Calculated properties

Formula & Symmetry & System & Theory & Result \\
\hline
NaSr2IO6 & P21/c, monoclinic & temperature: 300 & Boltzmann equation in r²SCAN & mean lattice thermal conductivity in r2SCAN at 300 K 1.89 W/(m K) \\
alpha-BeH2 & - & temperature: 300 & Boltzmann equation in r²SCAN & mean lattice thermal conductivity in r2SCAN at 300 K 15.9 W/(m K); lattice thermal conductivity in its worst direction at 300 K by the Boltzmann equation in r2SCAN 12.29 W/(m K); ratio of the best direction's lattice thermal conductivity to the worst's at 300 K by the Boltzmann equation in r2SCAN 1.52; mean width of the phonons, as a share of their frequency, at 300 K by the Boltzmann equation in r2SCAN 2.6 %; share of the lattice thermal conductivity that is tunnelling between modes at 300 K by the Boltzmann equation in r2SCAN 4 % \\
RhSCl & F-43m, cubic & temperature: 300 & Boltzmann equation in r²SCAN & mean lattice thermal conductivity in r2SCAN at 300 K 11.4 W/(m K) \\
Li2O2 & P-62m, hexagonal & temperature: 300 & Boltzmann equation in r²SCAN & mean lattice thermal conductivity in r2SCAN at 300 K 7.95 W/(m K); lattice thermal conductivity in its worst direction at 300 K by the Boltzmann equation in r2SCAN 6.75 W/(m K); ratio of the best direction's lattice thermal conductivity to the worst's at 300 K by the Boltzmann equation in r2SCAN 1.53; mean width of the phonons, as a share of their frequency, in r2SCAN at 300 K 5.1 %; share of the lattice thermal conductivity that is tunnelling between modes at 300 K by the Boltzmann equation in r2SCAN 14 % \\